Calculated properties

crystal; symmetry; case; theory; result
WPtS3Te; P3m1; -; LAK; average DOS within approximately ±0.2 eV of the Fermi level 0.373 states/eV per atom
V3Pt5; P4/mmm; -; vdW-DF3-opt1; average DOS within approximately ±0.2 eV of the Fermi level 0.793 states/eV per atom
Fe6GaGe; P-6m2; -; SCAN; "average DOS within approximately ±0.2 eV of the Fermi level 0.595 states/eV per atom; DOS spin polarization near E_F -28.15 %; largest single-site spin moment (m_max) 2.571 Bohr magnetons"
Y2AsSb; P3m1; under 3 GPa; DFT-PBEsol; average DOS within approximately ±0.2 eV of the Fermi level 0.188 states/eV per atom